- B diffusion toward the bulk at the tetragonal WSi2(112) surface with Si termination, 1.2 × 10¹⁴ B atoms/cm², from the preferred adsorption site to the preferred site up to 2.15 Å below the surface: r2SCAN+rVV10 on rescaled rev-vdW-DF2 geometries (remark: not checked against measurements; metastable, as a structure with a displaced host atom lies lower; not the effective barrier, as the route passes a lower minimum that would trap the atom) saddle-point energy relative to the initial site, ZPE not included 0.23 eV
- GaN, layered hexagonal, buckling suppressed by constraint, cation-site dopants Be (4.17%) and Ge (4.17%), stress-free, Ga44Be2Ge2N48 SQS supercell, one configuration: HSE06 on r2SCAN+rVV10 geometries (remark: this method missed its lab check) calculated Eg (counting any defect levels) 2.7 eV
- Al(111) (clean surface), ordered monolayer of the carboxylic acid C7H5F9O2 (R-COOH → RCOO* + ½ H2, R = 1H,1H,2H,2H-perfluorohexyl), 2.42 molecules/nm², 1 per cell: optB88-vdW on rev-vdW-DF2 geometries (remark: not checked against measurements; noisy by about 0.05 eV) substrate workfunction (WF) before SAM deposition 4.21 eV
- conversion of HCl and Hf(OH)3(NH2) to NH3 and HfCl(OH)3 in an aqueous medium, un-ionized molecules at 1 M in pure water, without explicit solvation: PBE0-D3(BJ)/SMD//B3LYP-D4 (remark: checked against only a few measurements) reaction free energy at 25 °C -114.6 kJ mol⁻¹
- a single W adatom on Cu(100) with a quarter monolayer of C: r2SCAN+rVV10 (remark: the adatom is metastable, as it's lower once it enters or rearranges the surface; functionals disagree on its spin; the added element's arrangement is assumed) shortest distance to an C atom at the most stable adsorption site 1.95 Å, adatom height at the lowest-energy site, relative to the outermost atom of the clean surface 1.57 Å, absolute value of the Hirshfeld-projected spin moment on the adatom, most stable site 1.23 Bohr magnetons
- amorphous Ga-Zn oxide (Ga:Zn = 1:1), O atom (bonded to 2 Ga and 1 Zn at 1.85 to 1.95 Å) (the higher in coupling of 2 such), defect-free, quenched sample 8: r2SCAN with semicore states (remark: such values missed their lab check; a learned potential made the glass) ¹⁷O quadrupole coupling constant (C_Q) 6.39 MHz
- Nb6 cluster on Rh(111), most stable configuration found, no reaction with the surface: RPBE (remark: the same calculation in r2SCAN+rVV10 missed its lab check) average adatom–adatom binding energy per atom of the cluster, isolated-adatom reference (positive = attractive) -0.25 eV, ΔE for detaching one adatom to infinite separation on the surface -0.18 eV, energy per atom relative to the bulk metal 0.26 eV, cohesive energy per atom of the adsorbed cluster, including its bonding to the surface, vs. free atoms (positive = bound) 6.12 eV, fragmentation energy into adsorbed clusters of 4 and 2 atoms 0.03 eV, fragmentation energy into adsorbed clusters of 3 and 3 atoms -0.11 eV
- SH/H-terminated Ge(100)-(2×1) (one of each per dimer, all SH on the same side of the dimer row), gain peak (mostly the umbrella of CH3 bonded to Si) in the infrared difference spectrum (after less before, reacting groups only, field normal to the surface, 20 cm-1 line width) of the step S-H* + SiMe3(NMe2) → S-SiMe3* + HNMe2, cell area 1.3 nm²: r2SCAN+rVV10 (remark: the product may have lower forms) band position (harmonic approximation) 1263 1/cm
- H-terminated Si(001)-(2×1) under +3.0% in-plane strain, reaction H* + H* → H2(g) (recombinative desorption; both atoms leave one Si atom) with both atoms from the first of two neighbouring top atoms that aren't dimerised (SiH-H and SiH-H), 2.51 nm² surface cell: ωB97M-V//r2SCAN+rVV10 with a CCSD(T) cluster correction (remark: r2SCAN+rVV10 missed its lab check on barriers; the saddle may be that of another motion) activation barrier, largest rise from a minimum to a saddle 2.14 eV, barrier of the reverse reaction, largest rise from a local minimum to a saddle point 0.03 eV
- cubic scandium(III) oxide [Ia-3, #206], scandium vacancy, Sc site in a shell of 6 O, mean radius 2.12 Å, charge states +1 and 0 with net moments of 0 μB and 1 μB respectively: DD-r2SCAN + one-dimensional multiphonon theory with HSE06 coupling (remark: the spin is unsure; may be a broken-symmetry spin state; the carrier changes its orbital on the way; from an extrapolated curve; near or past the s-wave limit, so it only shows fast capture; such values missed their lab check badly, and real capture can be far faster) direct MPE hole capture cross section at 300 K (initial charge 0) 8.3e-15 cm²
- Al6Re [Cmcm, #63], rearranged defect that started as C on the Al site, starting from the Al site at Wyckoff position 8e: PBEsol + defect scattering theory (remark: not checked against measurements; only the initial slope, as a whole at.% may add far less; a host atom left its site as it relaxed; another form has nearly the same energy) Tr(Δρ0)/(3c) (c → 0) 99.0 μΩ cm per at.%
- amorphous SrTiO3, reaction Ti-O + H2 → Ti-H + H-O of one molecule with one Ti-O bond, at one 1.8 Å bond picked as typical, with the attacked Ti bonded to 4 O, and the leaving O to 1 Ti and 4 Sr at angles of 83°, 86°, 106° and 120° to the bond: r2SCAN+rVV10 (remark: a learned potential made the glass) zero-point correction ΔE_ZPE for the intact molecule adjacent to the bond before reaction (vs. isolated molecule and pristine glass) 0.11 eV
- H2O2(ads) on bare β-phase Si3N4(0001), adsorbed as the whole molecule, 0.67 per square nanometre: r2SCAN+rVV10 (remark: the surface is metastable, as it has a lower form; at best metastable, as a reacted form is lower in r2SCAN+rVV10) adsorbate charge state from Bader charge analysis (net charge, electron gain negative) -0.10 e, vacuum level shift upon adsorption -0.18 eV
- amorphous oxide with a metal composition of In:Ga:Zn = 2:3:1, O atom (bonded to 2 In and 1 Ga at 1.81 to 2.24 Å), quenched structure 8, no defects: r2SCAN with semicore states (remark: such values missed their lab check; a learned potential made the glass) ¹⁷O quadrupole coupling constant (C_Q) 5.30 MHz
- formation of Al(CH3)2* and Cl* from Al(CH3)2Cl* on the Al/Ni-terminated NiAl(110) slab with CO preadsorbed at a surface density of 8.5 nm⁻², surface cell area 0.94 nm²: harmonic transition-state theory on RPBE//rev-vdW-DF2 (remark: the saddle has no imaginary mode on a rigid slab; any barrier to entering the layer is left out; may be too fast, as any rise to the separated fragments isn't counted) log10 of the reactive uptake coefficient at 300 °C, excluding site blocking by the layer -16.9
- hydroxylated m-HfO2(-111) surface with terminal OH, bridging OH and H2O coverages of 2.3, 2.3 and 2.3 nm⁻², F atom (bonded to Mo; one of 2 alike) of intact adsorbed MoF6, θ = 0.76 nm⁻²: PBEsol ΔSCF on r2SCAN+rVV10 geometries (remark: not checked against measurements; a bond of the surface opens; less sure, as electrons probably drifted into a level that the hole pulls down) F 1s binding energy minus that of F bonded to Mo in gaseous MoF6 -3.48 eV
- the reaction AlH(CH3)2* → AlH(CH3)* + CH3* on Al/Co-terminated CoAl(110) precovered with 17.6 Co per nm², 0.91 nm² cell: r2SCAN+rVV10//rev-vdW-DF2 (remark: the same calculation in rev-vdW-DF2 missed its lab check on clean surfaces' barriers; the energy of spin polarization is rev-vdW-DF2's; a lower path, on which other bonds change too, may exist; no saddle, as the path falls straight to the products; the slab's lower magnetic state isn't used; a reactant or product has no intact minimum; further bonds break past the saddle) maximum energy along the proposed reaction path, relative to the gas-phase reactant -2.42 eV
- amorphous Ru24Ta36C40, melt-quenched, atoms at rest: LDA + Kubo-Greenwood on PBEsol geometries (remark: the same calculation in r2SCAN missed its lab check on glasses; some light atoms bonded to each other; one sample is partly crystalline; a learned potential made the glass) electrical resistivity in the T → 0 limit 200 uOhm cm
- amorphous oxide with a metal composition of In:Ga:Zn = 1:1:2, O atom (bonded to 2 In and 2 Zn; 2.58 Å from the defect) at an O vacancy with one H 4.8 Å away (charge -1; as H on metal; the missing O was bonded to 1 In and 2 Zn; the metals nearest to the vacant site are In at 1.4 Å, Zn at 2.0 Å, Zn at 2.5 Å, Zn at 3.1 Å and Zn at 3.3 Å): r²SCAN (remark: such values missed their lab check; a learned potential made the glass; metals trap two of the electrons, and in HSE06 such forms are almost never as stable as charge +1) ¹⁷O quadrupole coupling constant (C_Q) 2.00 MHz, EFG asymmetry parameter η 0.82
- Cl-modified α-Al2O3(0001) (O → 2 Cl, 5.1 nm⁻², from the bare surface), recoil ejection of AlCl2 from the surface, single trajectory, 4.294 eV kick to the whole AlCl2 group along the outward normal (2 Al-Cl surface bonds, Al 1.59 Å below the topmost atom), 1.37 nm² cell at 0 K, fragment taken as the kicked atoms with the ligands they carried, less any lost on the way: r2SCAN molecular dynamics (remark: may be off, as the trajectory didn't conserve energy well) magnetic moment within the departing fragment's atomic spheres at 20.04 fs 0.00 Bohr magnetons, magnetic moment within the departing fragment's atomic spheres at 41.04 fs 0.00 Bohr magnetons, magnetic moment within the departing fragment's atomic spheres at 74.04 fs 0.00 Bohr magnetons
- VN [P-6m2], Ag migration by the vacancy mechanism, on V's site, paired with a vacancy of V, rich limits set by the pure elements or spontaneous vacancies, ignoring other compounds: r²SCAN (remark: this method missed its lab check; a structure wasn't relaxed in its final electronic state; diffusion in real samples may be far faster) Q with thermal equilibrium vacancies (V-rich limit) 6.80 eV, Q with thermal equilibrium vacancies (N-rich limit) 4.09 eV
- amorphous gallium-zinc oxide (2:1 Ga:Zn), O vacancy holding one H (charge 0; as H on metal; the missing O was bonded to 2 Ga and 1 Zn; nearest metals Ga at 1.8 Å, Ga at 1.8 Å, Zn at 2.2 Å, Ga at 3.0 Å and Zn at 3.1 Å): LAK on r2SCAN geometries (remark: not checked against measurements; a learned potential made the glass; this form is never the stable one in HSE06) square root of the second central moment of the full EPR spectrum due to In, Ga and H hyperfine interactions 171.2 mT, standard deviation of the complete electron paramagnetic resonance line shape from hyperfine coupling to all indium, gallium and hydrogen nuclei but the single largest contributor 2.7 mT, spin-density participation ratio normalised to a cell of about 170 atoms 0.022
- the reaction AlI3* → AlI2* + I* on Al/Sc-terminated Al3Sc(111) precovered with 3.0 (Cp) per nm², 2.03 nm² cell: rev-vdW-DF2 (remark: this method missed its lab check on clean surfaces' barriers; may include a further rebuilding of the surface; it binds differently on the clean surface; the clean surface's cell may differ in width) change in apparent activation energy relative to the clean surface, both measured from the gas phase 1.73 eV
- N vacancy with added OH near the interface of Al2O3 on GaN(0001), 1.5 Å inside GaN from interface 1, Al2O3/GaN on the (0001) Ga face: HSE06 (remark: one site in one model; the defect moves or rebonds away from this site; includes a wider rearrangement of the stack; the passivant doesn't stay bonded at the defect; not checked against measurements) passivation reaction energy (negative if exothermic) exchanging atoms with O2 molecules and H2 molecules at a Fermi level at mid-gap of GaN -2.98 eV, passivation energy using H2O, liberating 1/2 H2, negative when exothermic, with EF at gap centre of GaN -0.36 eV